DFT results

## Li3ZnAl2 (No. 141), pair: Al Zn
a learned potential, in random cells that it relaxed and DFT didn't results
MLFF-predicted energy of ordering for MLFF-relaxed structures not relaxed in DFT: 6 meV atom⁻¹

## pyrochlore Y2Ir2O7
r²SCAN results
remark: the magnetic order is undecided
largest atomic magnetic moment: 0.50 Bohr magnetons
spontaneous magnetization: 0.18 T
abs((N_↑ − N_↓)/(N_↑ + N_↓)) at EF: 90 %
energy of the lowest non-ferromagnetic order relative to the ferromagnetic state: -2 meV per magnetic atom

## Nd2Ti2O5S2 (I4/mmm)
r2SCAN+rVV10 results
E_f: -3.2 eV atom⁻¹

## Ti4Co7Ge6 (No. 229)
r²SCAN results
largest atomic magnetic moment: 1.06 Bohr magnetons
spontaneous magnetization: 0.05 T
abs((N_↑ − N_↓)/(N_↑ + N_↓)) at EF: 88 %
energy of the lowest non-ferromagnetic order relative to the ferromagnetic state: -19 meV per magnetic atom

## BiNiTe (No. 31)
PBEsol results
shear elastic modulus: 36 GPa
Young's modulus E: 95 GPa

## Zr5CoSb3 (P63/mcm), (10-10) surface
r²SCAN results
surface energy σ: 1.1 J/m²

## σ-Ni2P2O7
HSE06 results
highest Γ-point phonon frequency without LO–TO splitting (HSE06): 1236 cm^-1
integrated molar absorption coefficient of the strongest IR line at the HSE06 level: 2104 km/mol per formula unit
HSE06 total integrated infrared absorption intensity per unit volume: 75.83 km/mol per Å³
relative contribution of the most intense peak to the total infrared intensity at the HSE06 level: 24 %
position of the strongest IR peak (HSE06): 1078 cm^-1

## Sc8RuAg2 (No. 12), (51-1) face
r²SCAN results
work function Φ: 3.5 eV

## α-BiTaO4
r2SCAN+rVV10 results
maximum acousto-optic figure of merit M2 for longitudinal waves: 10.09 10⁻¹⁵ s³/kg
maximum Brillouin figure of merit n⁷p²/(ρv): 445 10⁻⁹ m² s/kg
pressure coefficient of the mean refractive index: 6.28 10⁻³ per GPa
stress-optical constant C_max: 10.68 per TPa

## Fe6Ge5 (No. 12), (111) face
r²SCAN results
surface energy σ: 1.1 J/m²

## Lu6FeBi2 (P-62m), (10-10) surface
r2SCAN+rVV10 results
work function Φ: 3.3 eV

## La2Sb (No. 139)
r2SCAN+rVV10 results
intermediate-to-maximum principal plasma frequency ratio: 1
planar-surface αs: 51 %
visible light transmittance of a film 10 nm thick: 36 %
plasmonic figure of merit −ε′/ε″ at 633 nm: 0.00
reflectivity R(λ = 633 nm): 44 %
difference in %R between polarizations (λ = 633 nm): 1 points

## NbO(PO4) (Cc)
r²SCAN results
net magnetic moment μ: 0.0 μB/atom

## Cr3Si-type Nb3Si
linear response in r2SCAN results
total EPC strength: 1.69

## Ga4Cr2O9 (No. 165)
r2SCAN+U results
volume per atom: 10 Å³/atom

## Sr2Pb3O8 (C2/m), (110) surface
r²SCAN results
surface energy σ: 0.9 J/m²